Computed values

Compound  Space group  System  Functional  Remark  Formation enthalpy [eV per atom]
trigonal Ba₂In₆Sn  P-3m1, trigonal  -  PBEsol  -  -0.41
Nb3W13  Amm2  -  SG4  doubtful: it includes the strain energy of another functional's geometry  -0.04
monoclinic Ca₂HfPbO₆  P2₁/c, monoclinic  -  LDA  doubtful: it includes the strain energy of another functional's geometry  -2.99
hexagonal BaPt₂In  P6₃/mmc, hexagonal  -  r2SCAN  -  -0.78
trigonal ZrHf₂Se₆  P-31m, trigonal  -  r2SCAN  doubtful: it includes the strain energy of another functional's geometry  -1.57
tetragonal U₂N₂Te  I4/mmm, tetragonal  -  PBEsol  -  -1.31
monoclinic Ta₃Nb₂W₅  P2/m, monoclinic  -  r2SCAN  -  -0.06
rhombohedral HfBiTe  R-3m, rhombohedral  2D form, thickness 1 layer  r2SCAN+D3(BJ)  -  -0.37
hexagonal SrTiSn₃  P6₃/mmc, hexagonal  -  PBEsol  -  -0.47
tetragonal MoWPt₆Cu₄  I4/mmm, tetragonal  -  PBEsol  -  -0.24
monoclinic Ta₂TiNi₃Al₁₈  C2, monoclinic  -  TM  doubtful: it includes the strain energy of another functional's geometry  -0.26
triclinic AuAsS₄  P-1, triclinic  -  r2SCAN+D3(BJ)  -  -0.07